Simulation summary

Q: What does LAK on r²SCAN geometries give for an In atom (bonded to 6 O at 2.06 to 2.36 Å) in underdense amorphous InGaZnO₄ of density 4.75 g/cm³ (defect-free, quenched sample 3) (remark: such values missed their lab check, which had only other elements; a learned potential made the glass)?
A: The quadrupole coupling C_Q of ¹¹⁵In is -199 MHz.

Q: What does scalar-relativistic PBE0 give for an isolated pair of neutral Co and Mo atoms (lowest electronic state found, relative to the separate atoms) (remark: not checked against measurements)?
A: The interaction energy (1.2 Å apart) is 34.83 eV, the interaction energy (1.3 Å apart) is 19.95 eV, the interaction energy (1.4 Å apart) is 11.25 eV, the interaction energy (1.5 Å apart) is 6.287 eV, the interaction energy (1.6 Å apart) is 3.453 eV and the interaction energy (1.8 Å apart) is 1.058 eV.